## 15R-ZnS (R3m), +0.75% uniaxial strain along [0001]
GGA-PBEsol results
mean electron mass: 0.17 electron masses
experiment: unstrained ZnS (phase not stated): electron mass 0.28 m_e (300 K)

## PdNi5Ge3 (#38)
HSE results
remark: doubtful: it relaxed to a cell whose proportions differ from the given one's by over 8%
density of states within about 0.2 eV of the Fermi level: 0.193 states/eV per atom